Computed values

Bi₅Au₃Ba₂ [Ibam, no. 72] | r2SCAN+rVV10 | field gradient Vzz (Ba) 3.88 ×10²¹ V/m² | field gradient's asymmetry (Ba) 0.37 | quadrupole coupling size (Ba) 22.2 MHz | highest NQR line (Ba) 11.3 MHz
C36 Mg₂Th [P6₃/mmc, no. 194] | DFT-r2SCAN | colour CIELAB (L*) 90 | colour CIELAB (a*) -2 | colour CIELAB (b*) 1 | colour CIELAB (C*) 3